Simulation summary

Compound  Case  Method  Remark  Harmonic frequency [1/cm]
α-cristobalite SiO2(101) with 4.9 single silanols per nm²  band of the O-H stretch of weakly hydrogen-bonded OH bonded to Si (the lower in wavenumber of 2 such; one mode per cell) at the reacting site before the step Hf-O-H* + TiCl4 → Hf-O-TiCl3* + HCl (earlier: HfCl4 binds at O-H and loses Cl as HCl, then H2O replaces the grafted group's Cl with OH, releasing HCl (three times)), 1.6 nm² cell  PBEsol  such values missed their lab check in r2SCAN+rVV10  3479